First-principles data

cubic TiPtSi (F-43m, #216)
functional: PBEsol
bulk elastic modulus: 180 GPa

B1 KF
functional: PBE
bulk elastic modulus: 30 GPa
experiment: bulk modulus 30.22 GPa (298 K, isothermal)

CuAu-ordered Ga0.5Al0.5As
functional: PBEsol
bulk elastic modulus: 71 GPa

Zn4SeO3 (P-43m)
functional: PET-OMAD-S (machine-learned potential)
bulk elastic modulus: 113 GPa